Within BEEF-vdW, GeBiTe2Se (C2) (remark: without LO-TO splitting) is found to have a top optical phonon of 283 cm-1. SiSn (#186) (-0.5% (0001) biaxial strain) was studied in HSE, where its strain normal to the (0001) plane equals 0.202 %. Ca2Mg2Au4AlGa (#21) (-3% (010) biaxial strain) was studied in LDA (remark: doubtful), where its density of states within about 0.2 eV of the Fermi level equals 0.415 states/eV per atom. LaRu2Si2N (#139) was studied in r²SCAN, where its lowest optical phonon at the zone centre (negative if imaginary) equals 72.94 cm⁻¹. Within GGA-PBEsol, BaHfAs2O8 (#147) is found to have a lowest optical phonon at the zone centre (negative if imaginary) of 39.23 cm⁻¹, a mean electronic relative permittivity of 3.406, a long-wavelength refractive index (mean over directions) of 1.846 and a birefringence (extraordinary less ordinary index) of -0.013. Within LDA, Re2CoSn3 (Cmmm) is found to have a density of states within about 0.4 eV of the Fermi level of 0.966 states/eV per atom. Na3LiCl4 (#44) was studied in OFR2 (remark: doubtful: the cell isn't fully relaxed), where its volume equals 24.2 Å³/atom. Within SCAN+rVV10, ZrZn2Ge (#123) is found to have a density of states within about 0.2 eV of the Fermi level of 0.278 states/eV per atom and a mean Fermi velocity of 8.184 10⁵ m/s. BaMgN12 (#22) was studied in PBEsol+D3, where its computed band gap equals 2.87 eV. VPdAl2 (#123) was studied in GGA-PBEsol, where its bulk modulus equals 159 GPa. MoRu2RhAl2 (#99) was studied in WC, where its volume equals 13.7 Å³/atom. Within HSE12s, TiAuZnGa (#47) is found to have a density of states within about 0.2 eV of the Fermi level of 0.446 states/eV per atom and a mean Fermi velocity of 5.570 10⁵ m/s. Hf2Ru (P4/mmm) was studied in GGA-PBEsol, where its volume equals 18.1 Å³/atom. Within HSE, VIr (#11) is found to have a density of states within about 0.2 eV of the Fermi level of 0.676 states/eV per atom and a mean Fermi velocity of 4.379 10⁵ m/s. NaLiMg2I6 (#8) was studied in GGA-PBEsol, where its energy of formation equals -1.25 eV/atom. CaZnPtGe2 (I-4m2) was studied in GGA-PBEsol (remark: without LO-TO splitting), where its top optical phonon equals 252 cm-1. ZnLa2SiO6 (#148) was studied in r²SCAN (remark: doubtful), where its hole mass (harmonic mean over directions) equals 1.358 m_e. Within GGA-PBEsol, AgSbSn (#38) is found to have a density of states within about 0.2 eV of the Fermi level of 0.376 states/eV per atom, a mean Fermi velocity of 9.483 10⁵ m/s, a Drude plasma energy (mean over directions) of 7.153 eV and a resistivity times mean free path, ρλ (mean over directions) of 11.15 10⁻¹⁶ Ω m². Within WC, Ir2AsPO8 (Imm2) (remark: doubtful: it includes the strain energy of another functional's geometry) is found to have an energy of mixing from IrAsO4 and IrPO4 in the I41md structure of 11.76 meV/atom. TiMoGe4 (#22) was studied in GGA-PBEsol, where its energy of formation equals -0.34 eV/atom. Within optB86b-vdW, Ge6STe5 (#164) (remark: doubtful: the gap is so narrow that the bands may be inverted) is found to have a mean electron mass of 0.04 m_e. Zr3Ta2Al (#65) was studied in r2SCAN+rVV10, where its computed band gap equals 0.00 eV. Within LDA, magnesium indium selenide (MgIn2Se4) (#82) (remark: doubtful: it includes the strain energy of another functional's geometry) is found to have an energy of formation of -0.69 eV/atom. B4P2AsSb (#38) (under an applied pressure of 2.5 GPa) was studied in GFN1-xTB (tight binding), where its volume equals 13.1 Å³/atom.